DFT results

With DFT-PBEsol, we obtain for Bi2TaPO8 (space group Cm) (remark: doubtful: it includes the strain energy of another functional's geometry) an E_f of -1.97 eV/atom.
With PET-OMAD-S (machine-learned potential), we obtain for niobium titanium germanide (NbTi3Ge4) (space group Pmmm) an E_f of -0.49 eV/atom.
Calculations on titanium molybdenum silicide (TiMoSi4) (space group F222) with DFT-PBE yield an E_f of -0.50 eV/atom.
With PET-MAD-S 1.6 (machine-learned potential), we obtain for Ge2SSe (space group P21/c) (remark: doubtful: it includes the strain energy of another functional's geometry) an E_f of -0.21 eV/atom.
Calculations on CdHg6Se2Te5 (space group R3m) with DFT (LDA) yield an E_f of -0.18 eV/atom.
Calculations on CuScSe2 (space group I41/amd) with PET-MAD-S 1.6 (machine-learned potential) yield an E_f of -1.16 eV/atom.
With SevenNet-0 (machine-learned potential), we obtain for GeBiSbTe4 (space group I-4m2) an E_f of -0.08 eV/atom.
With DFT-PBE, we obtain for calcium magnesium hydride (CaMgH4) (space group P4/mmm) an E_f of -0.37 eV/atom.